Calculated properties

With PBEsol, we obtain for δ-molybdenum mononitride (space group P6_3mc, #186) an a-axis lattice constant of 5.678 angstrom, a cell parameter along the c axis of 5.628 angstrom, a density of 9.296 g cm⁻³, a mean NN distance of 2.133 angstrom, a shortest N nearest-neighbour distance of 2.120 angstrom and a maximum distance from N to its first-shell neighbors of 2.201 angstrom. Measurements on it find a = 5.725, c = 5.608 Å (hexagonal, N superlattice). Measurements on MoN (hexagonal) find a density of 9.18 g/cm³ (theoretical (full) density).